First-principles data

Q: What does r2SCAN meta-GGA give for Ru2MnAl in P4/mmm, No. 123?
A: The magnitude of the Mn quadrupole coupling constant is 2.90 MHz, the highest-frequency Mn NQR line is 0.869 MHz, the electric field gradient (EFG) V_zz at aluminum nuclei is 0.34 ×10²¹ V/m², the (V_xx − V_yy)/V_zz at the Al site is 0.00, the magnitude of the Al quadrupole coupling constant is 1.21 MHz and the highest-frequency Al NQR line is 0.362 MHz.